ScRu2Bi [Fm-3m] by r2SCAN => calculated electronic band gap 0.0 eV
RhAuBi2 [P-3m1] by r2SCAN => calculated electronic band gap 0.0 eV
Pa2H2SeS [P-3m1] by HSE06 => calculated electronic band gap 0.0 eV
K3Pr2TmTe6 [C2/m] by HSE06 (remark: 4f levels left out) => calculated electronic band gap 1.9 eV
LiLaTe2 [Pmmn] by r2SCAN+rVV10 => calculated electronic band gap 1.0 eV
Ta3Ru4Ga [P4/mmm] by r2SCAN => calculated electronic band gap 0.0 eV
La8PdPt5 [I-4] by r2SCAN => calculated electronic band gap 0.0 eV
FeSiP3O11 [R-3c] by HSE06 => calculated electronic band gap 4.4 eV
LiSrTmCl6 [P-31c] by r2SCAN+rVV10 (remark: 4f levels left out) => calculated electronic band gap 5.9 eV
LaCrAs2 [R-3m] by HSE06 => calculated electronic band gap 0.0 eV
SrSn2S3 [P21/c] by r2SCAN+rVV10 => calculated electronic band gap 1.1 eV
PuSeI [Pmmn] by HSE06 => calculated electronic band gap 2.1 eV
RbHg2UCl6 [P-3m1] by HSE06 => calculated electronic band gap 2.4 eV
CsPtO2 [Cmcm] by r2SCAN+rVV10 => calculated electronic band gap 0.6 eV
Cs2NaBiBr6 [P21/c] by r2SCAN+rVV10 => calculated electronic band gap 3.5 eV
LiEuNiF6 [P-31c] by r2SCAN+U => calculated electronic band gap 0.8 eV
scrutinyite (PbO2) by GW (G0W0 from HSE06) => calculated electronic band gap 0.4 eV [experiment: PbO2 (β, P42/mnm): optical gap = 1.7 eV]
Fr2RaU2O7 [I4/mmm] by HSE06 => calculated electronic band gap 3.8 eV
Hg2PBrCl [C2/m] by HSE06 => calculated electronic band gap 2.1 eV
EuNiF5 [C2/c] by r2SCAN+U => calculated electronic band gap 0.7 eV
KInP2S7 [C2] by HSE06 => calculated electronic band gap 3.2 eV
Y2PtN2 [I4/mmm] by HSE06 => calculated electronic band gap 0.0 eV
Sr3Co2O7 [I4/mmm] by HSE06 => calculated electronic band gap 0.0 eV
Ba2TaN3 [Cmcm] by HSE06 => calculated electronic band gap 2.4 eV
CaAgIrF6 [P-31c] by HSE06 => calculated electronic band gap 3.9 eV
TlFe2Cl8 [C2/m] by HSE06 => calculated electronic band gap 1.1 eV
CsSnF5 [P4/mmm] by HSE06 => calculated electronic band gap 7.1 eV
MgSn2Te3 [Fddd] by HSE06 => calculated electronic band gap 0.7 eV
orthorhombic perovskite SrUO3 by r2SCAN+U => calculated electronic band gap 1.1 eV
Na3Ce2AgSe6 [C2/m] by HSE06 => calculated electronic band gap 1.5 eV
LiSr2CeSe4 [P2/m] by HSE06 => calculated electronic band gap 2.2 eV
CaMn4O8 [C2/m] by HSE06 => calculated electronic band gap 2.6 eV